Simulation summary

Within r2SCAN+rVV10, the etch step *GaCl + *N + HF(g) + H2O(g) → *GaCl-F + *N-H + H2O(g) (HF splitting its H-F bond over GaCl and N, with H2O as the proton's relay) on GaN(0001), with three Cl for every four top Ga atoms (reactant-state bonds at one N centre: r(N–Ga) = 1.93/1.94/1.95/1.98 Å, cell area = 1.05 nm²) (remark: not checked against measurements; a higher saddle may lie on the way; other bonds change too; the polar slab has an unscreened field; the saddle covers only a later part of the step) is found to have an activation energy from the adsorbed state of 1.88 eV, an E_TS relative to the separated reactants of 0.45 eV and an overall activation barrier including product desorption (maximum energy increase from any state to a subsequent one) of 1.88 eV.